an O vacancy with 2 Al in place of 2 Hf beside it near the interface of amorphous HfO2 on amorphous In2O3, 1.0 Å into the amorphous HfO2 from interface 1
functional: r2SCAN
remark: one site in one model; a metastable level in HSE06; involves a charge at which the stack's own anions bond to each other; the same calculation in HSE06 missed its lab check
thermodynamic transition level ε(+2/+1) relative to the valence band maximum of amorphous In₂O₃: 0.43 eV